compound  symmetry  theory  abs. cross section per particle volume (small sphere in water, 400–700 nm) [μm²/μm³]  abs. cross section per particle volume (small sphere in water, 700–1350 nm) [μm²/μm³]
AuLaMgZn  F-43m  r²SCAN  25  3.6
Pt3WZn2  P4/mmm  r²SCAN  14  4.5